{"formula": "elementary step CH3N(CH3)CH2C(CH3)O* + O* → CH3N(CH3)CH2C(CH2)O* + OH* on Cu(111)", "xc": "harmonic transition-state theory on r2SCAN+rVV10//rev-vdW-DF2", "remark": "the same calculation in rev-vdW-DF2 missed its lab check on barriers; a lower minimum lies just before the saddle", "200 °C forward rate constant per site at unit coverages, log10(k/s⁻¹)": 11.6, "300 °C forward rate constant per site at unit coverages, log10(k/s⁻¹)": 11.6, "400 °C forward rate constant per site at unit coverages, log10(k/s⁻¹)": 11.6}
{"formula": "CH2NH* dissociation to CH2* and NH* on the mixed Ni/Si termination of NiSi(010) (b < a < c setting)", "xc": "harmonic transition-state theory on rev-vdW-DF2", "remark": "this method missed its lab check on barriers", "base-10 logarithm of the forward reaction rate constant in s⁻¹ at 200 °C": -3.7, "base-10 logarithm of the forward reaction rate constant in s⁻¹ at 300 °C": -0.6, "base-10 logarithm of the forward reaction rate constant in s⁻¹ at 400 °C": 1.5, "log10 k_b (s⁻¹ per site, unit coverages) at 300 °C": -6.2, "common logarithm of the reaction probability per molecule striking the surface from the gas at 300 °C": 0.0}
{"formula": "dissociation step *RuCl2(CO)2 → *RuCl2(CO) + *CO on I/Ru(0001) with 4.9 I atoms per nm² already on the surface", "case": "slab area 1.02 × 10⁻¹⁴ cm² per cell", "xc": "harmonic transition-state theory on optB88-vdW//rev-vdW-DF2", "remark": "the same calculation in rev-vdW-DF2 missed its lab check on clean surfaces' barriers; the barrier may be too low, as DFT didn't follow the whole path", "base-10 logarithm of the forward reaction rate constant in s⁻¹ at 200 °C": 4.6, "base-10 logarithm of the forward reaction rate constant in s⁻¹ at 300 °C": 6.0, "base-10 logarithm of the forward reaction rate constant in s⁻¹ at 400 °C": 7.0, "log10 k_b (s⁻¹ per site, unit coverages) at 300 °C": -4.1}
{"formula": "elementary step WCl6* + B* → WCl5* + BCl* on W(110)", "xc": "harmonic transition-state theory on r2SCAN+rVV10//rev-vdW-DF2", "remark": "the same calculation in rev-vdW-DF2 missed its lab check on barriers; only an estimate, as no saddle converged; further bonds break past the saddle", "200 °C forward rate constant per site at unit coverages, log10(k/s⁻¹)": 5.3, "300 °C forward rate constant per site at unit coverages, log10(k/s⁻¹)": 6.6, "400 °C forward rate constant per site at unit coverages, log10(k/s⁻¹)": 7.5, "log10 k_b (s⁻¹ per site, unit coverages) at 300 °C": -22.8}
{"formula": "surface reaction CO2_ads → CO_ads + O_ads on CoAl(110), Al/Co termination", "xc": "harmonic transition-state theory on RPBE//rev-vdW-DF2", "base-10 logarithm of the forward reaction rate constant in s⁻¹ at 200 °C": 12.1, "base-10 logarithm of the forward reaction rate constant in s⁻¹ at 300 °C": 12.4, "base-10 logarithm of the forward reaction rate constant in s⁻¹ at 400 °C": 12.6, "log10 k_b (s⁻¹ per site, unit coverages) at 300 °C": -1.7, "common logarithm of the reaction probability per molecule striking the surface from the gas at 300 °C": -4.2}
{"formula": "the reaction NH2NH* → NHNH* + H* on Mo(321)", "xc": "harmonic transition-state theory on RPBE//rev-vdW-DF2", "base-10 logarithm of the forward reaction rate constant in s⁻¹ at 200 °C": 5.3, "base-10 logarithm of the forward reaction rate constant in s⁻¹ at 300 °C": 6.7, "base-10 logarithm of the forward reaction rate constant in s⁻¹ at 400 °C": 7.7, "log10 k_b (s⁻¹ per site, unit coverages) at 300 °C": -0.6}
{"formula": "reaction AlH(N(CH3)2)* → AlH* + N(CH3)2* on Al-terminated θ-CuAl2(001)", "xc": "harmonic transition-state theory on r2SCAN+rVV10//rev-vdW-DF2", "remark": "the same calculation in rev-vdW-DF2 missed its lab check on barriers; the surface itself rearranges", "base-10 logarithm of the forward reaction rate constant in s⁻¹ at 200 °C": 1.8, "base-10 logarithm of the forward reaction rate constant in s⁻¹ at 300 °C": 3.9, "base-10 logarithm of the forward reaction rate constant in s⁻¹ at 400 °C": 5.4, "log10 k_b (s⁻¹ per site, unit coverages) at 300 °C": 5.6}
{"formula": "reaction H2* + Cl* → HCl* + H* on Al/Ni-terminated NiAl(110)", "xc": "harmonic transition-state theory on rev-vdW-DF2", "remark": "this method missed its lab check on barriers; DFT didn't follow the whole path", "200 °C forward rate constant per site at unit coverages, log10(k/s⁻¹)": 2.3, "300 °C forward rate constant per site at unit coverages, log10(k/s⁻¹)": 3.7, "400 °C forward rate constant per site at unit coverages, log10(k/s⁻¹)": 4.6, "log10 k_b (s⁻¹ per site, unit coverages) at 300 °C": 10.0}